DFT results

formula, symmetry, method, result
CsRbCa2Sb2, "P4mm, no. 99", BLYP, compression modulus 15 GPa
AlGa3P2Bi2, "C2, no. 5", DFT (PBEsol), polycrystalline transverse sound velocity 2.405 km s⁻¹; Debye temperature ΘD from the average sound velocity 271.6 K